Within TM, VNbLi₂S₄ in P6̄m2 (remark: doubtful: the cell isn't fully relaxed) is found to have a mean atomic volume of 14.8 A^3/atom.
Within AM05, VHfRu₂N₄ in R3m is found to have a density of states within about 0.2 eV of the Fermi energy of 0.457 states/eV per atom, a spin polarization ratio near the Fermi energy of 78.96 % and a max. atomic spin moment ms of 0.959 μ_B.
Within DFT-HSE06, NbTaLa₂O₈ in C2 (under biaxial strain of -0.8% in the (100) plane) is found to have a theoretical min. direct gap of 5.583 eV.
AgCo₂Nb in P4/mmm (P4/mmm ordered phase, 67% dissimilar pairs) was studied in AM05, where its density of states within about 0.4 eV of the Fermi energy equals 0.492 states/eV per atom.